DFT results

Calculations on Cd$_2$STe [No. 115] with PW91 yield a calculated widest gap near the Fermi level of 0.460 eV and a calculated gap between filled and empty levels of 0.460 eV.